Calculated properties

PET-OMat-S (machine-learned potential) predicts that a sheet of WSnSeS3 has a formation energy of -0.26 eV per atom.

PBEsol predicts that trigonal PbZn5Se6 (P3m1) has a formation energy of -0.57 eV per atom.

TM predicts that trigonal Tl4Ga4Se7Te (P3m1) (remark: doubtful: it includes the strain energy of another functional's geometry) has a formation energy of -0.28 eV per atom.

HSE06 predicts that LiMgLa2Ir2Si4 (C222) (remark: doubtful: it includes the strain energy of another functional's geometry) has a formation energy of -0.79 eV per atom.

SCAN gives monoclinic RhSiS (P21/c) a formation energy of -0.66 eV per atom.

PET-OMat-S (machine-learned potential) gives Mn4CuAgGa2 (Pm) a formation energy of 0.02 eV per atom.

PBEsol predicts that Cu4Cd2SiGeS8 (Amm2) has a formation energy of -0.50 eV per atom.

SevenNet-0 (machine-learned potential) predicts that monoclinic IrCo2PdGa4 (C2) has a formation energy of -0.36 eV per atom.

PET-OMAD-S (machine-learned potential) predicts that orthorhombic WZnAl2 (Pmm2) has a formation energy of -0.02 eV per atom.

WC predicts that VW3Se8 (Imm2) (remark: doubtful: it includes the strain energy of another functional's geometry) has a formation energy of -0.56 eV per atom.

SOGGA predicts that rhombohedral PtNi3S6 (R-3) (R-3-type order, 50% pairs of dissimilar atoms) (remark: doubtful: it includes the strain energy of another functional's geometry) has a formation energy of -0.37 eV per atom.

r2SCAN gives trigonal CdTiWO6 (P-31c) a formation energy of -2.47 eV per atom.

MS2 gives orthorhombic CSi5 (C222) (remark: doubtful: it includes the strain energy of another functional's geometry) a formation energy of 0.20 eV per atom.

r2SCAN+rVV10 gives hexagonal HfTaSi (P-62m) (remark: doubtful: it includes the strain energy of another functional's geometry) a formation energy of -0.66 eV per atom.

RPA@r2SCAN gives tetragonal MgIrLi2 (P4/mmm) (remark: doubtful: it includes the strain energy of another functional's geometry) a formation energy of -0.06 eV per atom.

r2SCAN predicts that cubic Cr6PdGa (Pm-3) (remark: doubtful: a missing or small moment may come from starting with too little spin, or none) has a formation energy of 0.30 eV per atom.

PBEsol predicts that Ti2TaMo5 (P42/mmc) has a formation energy of -0.11 eV per atom.

r2SCAN+rVV10 predicts that GeSb4STe6 (P-3m1) has a formation energy of -0.15 eV per atom.

r2SCAN+D3(BJ) gives Sb2S3 (P21/m) a formation energy of -0.32 eV per atom. Experimentally, Sb2S3 (amorphous) has a formation enthalpy of -35.2 kcal/mol, or -0.305 eV/atom (298 K, orange form).

PET-OMat-S (machine-learned potential) predicts that cubic Ti6NiAl (Pm-3) has a formation energy of -0.21 eV per atom.

PBEsol gives trigonal PdAu3Sn6 (P3m1) a formation energy of -0.26 eV per atom.

r2SCAN predicts that trigonal In3BP3As (P3m1) has a formation energy of -0.03 eV per atom.

PET-OMAD-S (machine-learned potential) gives orthorhombic ordered TiSi0.5Ge0.5 (Pmmm) a formation energy of -0.57 eV per atom.

LDA predicts that orthorhombic ZrPdSi (Pnma) has a formation energy of -1.10 eV per atom.

LAK predicts that HfTi2NiSi4 (Pm) (remark: doubtful: it includes the strain energy of another functional's geometry) has a formation energy of -0.46 eV per atom.

PBEsol predicts that cubic K2MnI6 (Fm-3m) has a formation energy of -0.99 eV per atom.

PBEsol predicts that monoclinic Zn4PbGeO8 (C2/m) has a formation energy of -1.41 eV per atom.

PET-MAD-S 1.6 (machine-learned potential) predicts that tetragonal GeSnSTe (P4/mmm) has a formation energy of -0.07 eV per atom.

r2SCAN+rVV10 predicts that monoclinic C6H18Br2N2Pd (C2/m) has a formation energy of -0.31 eV per atom.

WC predicts that orthorhombic ZnPtO3 (Cmmm) (remark: doubtful: it includes the strain energy of another functional's geometry) has a formation energy of -0.94 eV per atom.

rVV10 gives tetragonal MnPt2PdCo2 (P4mm) a formation energy of -0.03 eV per atom.

r2SCAN+D3(BJ) gives Pt5Se6Te4 (P-3m1) a formation energy of -0.41 eV per atom.